Calculated properties

Q: What does r²SCAN+rVV10 give for a short-circuited SrRuO3/BaTiO3/SrRuO3 (001) capacitor with a tetragonal P4mm film and SrO-terminated electrodes (17-cation-layer film, TiO2 termination, biaxial epitaxial strain of -3%, SrRuO3 (cubic perovskite) strained to the film lattice, abrupt monodomain model, polarization pointing from the first layer to the last) (remark: not checked against measurements)?
A: The layer-resolved density of states at E_F for cation layer 7 is 4.1e-08 per eV per cation, the layer-resolved density of states at E_F for cation layer 8 is 1.1e-09 per eV per cation, the layer-resolved density of states at E_F for cation layer 9 is 1.2e-07 per eV per cation, the layer-resolved density of states at E_F for cation layer 10 is 3.3e-09 per eV per cation, the layer-resolved density of states at E_F for cation layer 11 is 1.7e-06 per eV per cation and the layer-resolved density of states at E_F for cation layer 12 is 7.5e-08 per eV per cation.

Task: estimate the r²SCAN+rVV10 result for a wurtzite Al0.67Sc0.33N(0001) thin-film capacitor with its top and bottom Pt(111) electrodes shorted together (8 cation planes thick, ordered alloy with zigzag chains of the rarer cation, fcc Pt strained to fit the film, abrupt single-domain model, with 2/3 N added for each outermost cation at its top interface, polarized toward the top interface, planes counted from the interface that the polarization points away from) (remark: not checked against measurements).
Answer: layer-resolved density of states at E_F for cation layer 7 0.0018 per eV per cation and layer-resolved density of states at E_F for cation layer 8 0.010 per eV per cation

Task: estimate the r²SCAN+rVV10 result for a short-circuited Pt(001)/PbTiO3(001)/Pt(001) capacitor with a tetragonal P4mm film (17 cation planes thick, ending in TiO2, fcc Pt strained to fit the film, abrupt single-domain model, with Sn in place of all the outermost cations at its top interface, polarized away from the top interface, planes counted from the interface that the polarization points away from) (remark: not checked against measurements).
Answer: layer-resolved density of states at E_F for cation layer 7 4.5e-06 per eV per cation, layer-resolved density of states at E_F for cation layer 8 5e-07 per eV per cation, layer-resolved density of states at E_F for cation layer 9 2.2e-06 per eV per cation, layer-resolved density of states at E_F for cation layer 10 1.3e-06 per eV per cation, layer-resolved density of states at E_F for cation layer 11 3.5e-05 per eV per cation and layer-resolved density of states at E_F for cation layer 12 1.9e-05 per eV per cation

Task: estimate the r²SCAN+rVV10 result for a shorted metal-ferroelectric-metal structure of Pca2_1 Hf0.5Zr0.5O2(001) with Mo(110) as top and bottom electrodes (8 cation planes thick, ordered alloy, bcc Mo strained to fit the film, abrupt single-domain model, polarization counted from cubic fluorite, polarized from bottom to top, with one O vacancy in the outermost layer at the top interface, one per 79 Å², neutral cell, planes counted from the interface that the polarization points away from) (remark: not checked against measurements).
Answer: layer-resolved density of states at E_F for cation layer 7 0.0088 per eV per cation and layer-resolved density of states at E_F for cation layer 8 0.18 per eV per cation

Q: What does r²SCAN+rVV10 give for the short-circuited CoSi2/o-ZrO2/CoSi2 heterostructure (polar Pca2_1 phase, Si-terminated electrodes, all layers (001)-oriented) (8 cation planes thick, fluorite-type CoSi2 strained to fit the film, abrupt single-domain model, polarization counted from cubic fluorite, planes counted from the interface that the polarization points away from) (remark: not checked against measurements)?
A: The layer-resolved density of states at E_F for cation layer 7 is 0.0039 per eV per cation and the layer-resolved density of states at E_F for cation layer 8 is 0.12 per eV per cation.

Task: estimate the r²SCAN+rVV10 result for an orthorhombic (Pca2_1) Hf0.5Zr0.5O2(001) ferroelectric capacitor with Ti-terminated TiN(111) electrodes at zero bias (8 cation planes thick, ordered alloy, rock-salt TiN strained to fit the film, abrupt single-domain model, polarization counted from cubic fluorite, polarized from bottom to top, with one O vacancy between cation planes 1 and 2 from the bottom, on a site that is fourfold in the bulk, one per 79 Å², neutral cell, planes counted from the interface that the polarization points away from) (remark: not checked against measurements; the film became distorted at an interface).
Answer: layer-resolved density of states at E_F for cation layer 7 0.062 per eV per cation and layer-resolved density of states at E_F for cation layer 8 0.32 per eV per cation

Task: estimate the r²SCAN+rVV10 result for a short-circuited Pt(001)/PbZr0.5Ti0.5O3(001)/Pt(001) capacitor with a tetragonal P4mm film (17 cation planes thick, ending in PbO, ordered alloy, fcc Pt strained to fit the film, abrupt single-domain model, planes counted from the interface that the polarization points away from) (remark: not checked against measurements).
Answer: layer-resolved density of states at E_F for cation layer 7 2e-05 per eV per cation, layer-resolved density of states at E_F for cation layer 8 2.5e-06 per eV per cation, layer-resolved density of states at E_F for cation layer 9 1.4e-06 per eV per cation, layer-resolved density of states at E_F for cation layer 10 1.6e-06 per eV per cation, layer-resolved density of states at E_F for cation layer 11 3.4e-06 per eV per cation and layer-resolved density of states at E_F for cation layer 12 2.9e-05 per eV per cation

Q: What does r²SCAN+rVV10 give for a short-circuited Fe(001)/BaTiO3(001)/Fe(001) capacitor with a tetragonal P4mm film (17 cation planes thick, ending in BaO, bcc Fe strained to fit the film, abrupt single-domain model, planes counted from the interface that the polarization points away from) (remark: not checked against measurements)?
A: The layer-resolved density of states at E_F for cation layer 7 is 0.0027 per eV per cation, the layer-resolved density of states at E_F for cation layer 8 is 0.27 per eV per cation, the layer-resolved density of states at E_F for cation layer 9 is 0.0045 per eV per cation, the layer-resolved density of states at E_F for cation layer 10 is 0.46 per eV per cation, the layer-resolved density of states at E_F for cation layer 11 is 0.0074 per eV per cation and the layer-resolved density of states at E_F for cation layer 12 is 0.72 per eV per cation.